Simulation summary

r2SCAN+rVV10 gives Y6Bi5Te7 [#21] a current spin polarization P (majority minus minority) of 0.00 %, an rms electron velocity at the Fermi level of 12.72 10⁵ m/s, a minimum directional plasma frequency of 0.76 eV, a ρ0λ of 33.9 10⁻¹⁶ Ω m², a resistivity × electron MFP, best axis of 20.8 10⁻¹⁶ Ω m² and a ρλ along the worst axis of 791.0 10⁻¹⁶ Ω m².
r²SCAN predicts that A15 Mo3Ge [Pm-3n] has a current spin polarization P (majority minus minority) of 0.00 %, a minimum directional plasma frequency of 5.77 eV, a maximum plasma frequency over all directions of 5.77 eV, a ρ0λ of 9.5 10⁻¹⁶ Ω m², a resistivity × electron MFP, best axis of 9.5 10⁻¹⁶ Ω m² and a ρλ along the worst axis of 9.5 10⁻¹⁶ Ω m².
r²SCAN predicts that Ag2Te5 [R-3m] has a current spin polarization P (majority minus minority) of 0.00 %, a minimum directional plasma frequency of 5.67 eV, a maximum plasma frequency over all directions of 6.86 eV, a ρ0λ of 11.6 10⁻¹⁶ Ω m², a resistivity × electron MFP, best axis of 9.5 10⁻¹⁶ Ω m² and a ρλ along the worst axis of 13.0 10⁻¹⁶ Ω m².
r²SCAN predicts that Sc3S4 [#12] has a current spin polarization P (majority minus minority) of 0.00 %, a minimum directional plasma frequency of 2.73 eV, a maximum plasma frequency over all directions of 3.63 eV, a ρ0λ of 25.6 10⁻¹⁶ Ω m², a resistivity × electron MFP, best axis of 18.6 10⁻¹⁶ Ω m² and a ρλ along the worst axis of 33.2 10⁻¹⁶ Ω m².
r²SCAN predicts that Zr5Cl4 [P-3m1] has a current spin polarization P (majority minus minority) of 0.00 %, a minimum directional plasma frequency of 0.00 eV, a maximum plasma frequency over all directions of 2.63 eV, a ρ0λ of 37.5 10⁻¹⁶ Ω m², a resistivity × electron MFP, best axis of 25.0 10⁻¹⁶ Ω m² and an rms electron velocity at the Fermi level of 3.27 10⁵ m/s.
r2SCAN+rVV10 predicts that BiGeO4 [#88] has a current spin polarization P (majority minus minority) of 0.00 %, an rms electron velocity at the Fermi level of 2.10 10⁵ m/s, a minimum directional plasma frequency of 1.78 eV, a ρ0λ of 32.4 10⁻¹⁶ Ω m², a resistivity × electron MFP, best axis of 31.8 10⁻¹⁶ Ω m² and a ρλ along the worst axis of 32.7 10⁻¹⁶ Ω m².
r2SCAN+rVV10 gives ThSn2N [#63] a current spin polarization P (majority minus minority) of 0.00 %, an rms electron velocity at the Fermi level of 7.28 10⁵ m/s, a minimum directional plasma frequency of 1.35 eV, a ρ0λ of 18.2 10⁻¹⁶ Ω m², a resistivity × electron MFP, best axis of 12.1 10⁻¹⁶ Ω m² and a ρλ along the worst axis of 123.5 10⁻¹⁶ Ω m².
r²SCAN predicts that Ta4Be2C5 [#164] has a current spin polarization P (majority minus minority) of 0.00 %, a minimum directional plasma frequency of 2.78 eV, a maximum plasma frequency over all directions of 5.86 eV, a ρ0λ of 14.2 10⁻¹⁶ Ω m², a resistivity × electron MFP, best axis of 10.8 10⁻¹⁶ Ω m² and a ρλ along the worst axis of 39.5 10⁻¹⁶ Ω m².